Simulation summary

Calculations on InRbTeSe (Imm2) with r2SCAN+rVV10 yield an E_f of -0.9 eV per atom.
With r2SCAN+rVV10, we obtain for MoCrCl₆ (R3) an E_f of -1.4 eV per atom.
Calculations on EuClF (P4/nmm) with r2SCAN yield a maximum local magnetic moment of 6.77 Bohr magnetons, a saturation magnetisation μ_0M_s of 1.40 T and an energy of the lowest non-ferromagnetic order relative to the ferromagnetic state of 0.0 meV per magnetic atom.
Calculations on LuMgV2O6 (P1) with HSE06 yield a V/N of 11 Å3/atom.
Calculations on SnI₂ (C2/m) with r2SCAN+rVV10 yield a V/N of 38 Å3/atom.
Calculations on BeB₂ (Cmcm) with PBE yield a ρ of 2.21 g cm⁻³, an E_coh per atom of 5.51 eV per atom and a D(EF) of 0.08 per eV per atom. Experimentally, BeB2 (phase not stated) has a density of 2.42 g/cm³ (theoretical density).
Calculations on KB2F7 (C2) with PBE yield a V/N of 20 Å3/atom.
Calculations on OsV (Pm-3m) with r2SCAN yield a ρ of 14.70 g cm⁻³, an E_coh per atom of 6.72 eV per atom and a D(EF) of 0.77 per eV per atom.
Calculations on ZnLa₂K₂S₅ (P3m1) with r2SCAN+rVV10 yield a calculated electronic band gap of 2.6 eV.
With r2SCAN+rVV10, we obtain for Ba2CoSb2 (Ibam) a ρ of 5.55 g cm⁻³, a decomposition energy (negative if stable) of 157 meV atom⁻¹, an E_coh per atom of 3.83 eV per atom and a D(EF) of 0.41 per eV per atom.
Calculations on Ru₇Hf₂Sc₂As₆ (Fmmm) with r2SCAN yield a V/N of 16 Å3/atom.
Calculations on MnO (Pa-3) (transition: Néel) with r2SCAN+U fit to orders, Monte Carlo yield an antiferromagnetic ordering temperature T_N by total-energy mapping of 495 K. Experimentally, MnO (rock salt, Fm-3m) has a Néel temperature of 118 K.
With r2SCAN+U, we obtain for RuNiLaNaO₆ (R3) a V/N of 12 Å3/atom.
With r2SCAN, we obtain for IrFe₇ (Im-3m) an E_f of -0.1 eV per atom.
With r2SCAN+U, we obtain for Mn₄CaO₈ (C2/m) an E_f of -2.2 eV per atom.
With PBE, we obtain for MnNaF₄ (R-3) a calculated smallest direct gap of 1.93 eV.
Calculations on CdCu₂Y₂Te₅ (R3m) with PBE yield a V/N of 30 Å3/atom.
Calculations on PdTlLiF₆ (P312) with r2SCAN yield an E_f of -2.1 eV per atom.
With r2SCAN, we obtain for NiHfP (I4₁md) a ρ of 10.30 g cm⁻³, an E_coh per atom of 5.95 eV per atom and a D(EF) of 0.566 per eV per atom.
Calculations on ordered Mg₁.₅Cd₁.₅MnTe₄ (P2₁/m) with r2SCAN+rVV10 yield a V/N of 34 Å3/atom.
Calculations on the (100) face of Rh₃LaB (Pm-3m) with r2SCAN yield an E_surf of 1.9 J/m^2.
Calculations on GdOF (C2/m) with r2SCAN yield a maximum local magnetic moment of 6.83 Bohr magnetons, a saturation magnetisation μ_0M_s of 0.00 T and an energy of the lowest non-ferromagnetic order relative to the ferromagnetic state of -5 meV per magnetic atom.
Calculations on LaNi2Al5 (Immm) with r2SCAN yield a shear modulus of 66.8 GPa and a modulus of elasticity in tension of 164 GPa.
Calculations on ReNbTaB (Amm2) with PBE yield a V/N of 14 Å3/atom.
With r2SCAN+U+rVV10, we obtain for CrF₂ (I4₁/a) a net spin moment of 0.0 Bohr magnetons per atom.
With r2SCAN+rVV10, we obtain for AuNaSe (Cmme) (spin polarisation off) a V/N of 26 Å3/atom.
Calculations on Si3H(NH2)NCl7 (P1) with HSE06 yield a calculated electronic band gap of 6.1 eV.
With r2SCAN, we obtain for ordered Ba₁.₅Ca₀.₅Hg (P4/mmm) a V/N of 42 Å3/atom.
Calculations on SbBr₂F (Pnma) with r2SCAN+D4 yield an E_f of -1.3 eV per atom.
With HSE06, we obtain for AuLi₂Cl₃ (C222) a calculated electronic band gap of 3.3 eV.
Calculations on TlNa₂SbTe₄ (I-42m) with r2SCAN+rVV10 yield a bulk elastic modulus of 20 GPa.
With PBE, we obtain for TiCu₂Na₂Se₄ (Cm) a V/N of 24 Å3/atom.